First-principles data

## LaYTl2S4 in P2/m, neutral La-on-Tl antisite (site 1 of 2), 32-atom cell, from the pure elements
GGA-PBEsol results
remark: doubtful
formation enthalpy: -1.35 eV

## Ni₃ZrSi₂ in P6/mmm, titanium incorporated on the zirconium sublattice, 1/6 substitution
MGGAC results
density of states within about 0.4 eV of the Fermi energy: 0.464 states/eV per atom
electron spin polarization in an energy window around E_F: -2.26 %
total spin moment per cell: 10.65 μ_B
maximum local spin moment: 1.031 μ_B

## Au₃Ni₂Ti₃ in P-62m, mercury incorporated on the gold sublattice, 1/9 substitution
r2SCAN+rVV10 results
density of states within about 0.4 eV of the Fermi energy: 0.804 states/eV per atom

## Pb₄S₂SeTe in R-3m, neutral lead antisite on the tellurium site, 32 atoms per supercell
r2SCAN meta-GGA results
mean radial shift ⟨Δr⟩ of the defect's first neighbours (negative if inward): 0.025 Å
maximum atomic displacement in the host lattice: 0.088 Å